Calculated properties

Compound  Case  Method  Einstein frequency along the stiffest axis (all other atoms fixed) [1/cm]  Einstein wavenumber along the intermediate principal axis (all other atoms fixed) [1/cm]  Single-atom vibrational frequency in the softest direction with all other atoms frozen [1/cm]
m-hafnia  S_O-Mg_Hf associate, charge +2, at a 3-fold site of O, C1 symmetry, atom: the defect's S, with 2 O, 1 Mg and 2 Hf as neighbours  r2SCAN meta-GGA  567  498  383